Simulation summary

Q: What does r²SCAN+rVV10 give for the reaction Hacac → C5H7O2* + H* (by C-H scission; Hacac = acetylacetone (enol)) on bare Ru(0001) (1.01 nm² cell) (remark: not checked against measurements)?
A: The reaction energy from the separated reactants to the adsorbed products, with the surface annealed is -3.00 eV.